Simulation summary

| Crystal | Space group | System | Theory | Remark | Result |
|---|---|---|---|---|---|
| VNi3Se4 | P-43m | - | PBEsol | - | density of states within about 0.2 eV of the Fermi level 1.194 states/eV per atom |
| Pt6AgSb | Fm-3m | - | r2SCAN | - | density of states within about 0.2 eV of the Fermi level 0.694 states/eV per atom |
| Ti3Mo2Zn | P4/mmm, no. 123 | - | TPSS | - | density of states within about 0.2 eV of the Fermi level 1.197 states/eV per atom |
| L21 Rh2CuSn | - | - | LDA | - | density of states within about 0.2 eV of the Fermi level 0.388 states/eV per atom; mean Fermi velocity 5.240 10⁵ m/s |
| Sn2Si7C | R3m, no. 160 | +1.5% isotropic strain within the (0001) plane | r²SCAN+SOC | - | density of states within about 0.2 eV of the Fermi level 0.061 states/eV per atom |
| TiPt4Al | Cmmm, no. 65 | - | PBEsol | - | density of states within about 0.2 eV of the Fermi level 0.441 states/eV per atom; shear modulus (Hill average) 69.32 GPa; Young's modulus (Hill average) 188.8 GPa; Poisson's ratio (Hill average) 0.362; longitudinal speed of sound in a polycrystal 4.473 km/s; transverse speed of sound in a polycrystal 2.082 km/s |
| TiMo2Ru | Immm, no. 71 | lattice fixed to that of TiV2Ru | r2SCAN | - | density of states within about 0.2 eV of the Fermi level 0.573 states/eV per atom; mean Fermi velocity 6.340 10⁵ m/s; Drude plasma energy (mean over directions) 7.069 eV; resistivity times mean free path, ρλ (mean over directions) 7.048 10⁻¹⁶ Ω m² |
| TiTaMo4 | Cmmm | - | r2SCAN | - | density of states within about 0.2 eV of the Fermi level 0.555 states/eV per atom; Drude plasma energy (mean over directions) 6.418 eV; resistivity times mean free path, ρλ (mean over directions) 8.579 10⁻¹⁶ Ω m² |
| Ag3Al | Pmm2, no. 25 | - | SCAN | doubtful: the k-mesh, or the interpolation on it, may be too coarse | density of states within about 0.2 eV of the Fermi level 0.282 states/eV per atom |
| NiAuIn2 | P4/mmm, no. 123 | under 10 GPa | PBEsol | - | density of states within about 0.2 eV of the Fermi level 0.272 states/eV per atom; mean Fermi velocity 10.33 10⁵ m/s |
| BaMgIn3 | I-4m2 | -0.5% biaxial strain in the (001) plane | vdW-DF-C09 | - | density of states within about 0.2 eV of the Fermi level 0.311 states/eV per atom; energy relative to the unstrained cell 0.249 meV/atom; mean in-plane stress, positive in tension -0.373 GPa |
| Ta2CTe2 | R-3m | on the lattice of Ta2CSe2 | vdW-DF3-opt2 | - | density of states within about 0.2 eV of the Fermi level 0.229 states/eV per atom |
| HfZrCTe | P-6m2, no. 187 | - | r2SCAN | - | density of states within about 0.2 eV of the Fermi level 0.213 states/eV per atom |
| LaNiCuSi | P-6m2, no. 187 | - | SCAN | - | density of states within about 0.2 eV of the Fermi level 0.707 states/eV per atom |
| Ti2VAu | P4/mmm | - | HSE06 | doubtful: the average over energy may be far from the value at the Fermi level itself, and can even change the other way | density of states within about 0.2 eV of the Fermi level 0.814 states/eV per atom |
| YAgS2 | Pmm2 | - | optB88-vdW | - | density of states within about 0.2 eV of the Fermi level 0.118 states/eV per atom |